DFT results

Crystal; Space group; System; Theory; Em (Cu_i, lowest-barrier path) [eV]
Ba2ZnO3; C2/c; ion: Cu, by: interstitial, directions: 1; PBEsol (on a learned potential's structures, which DFT didn't relax again where its forces were small, with any size correction from that potential's own relaxations); 0.9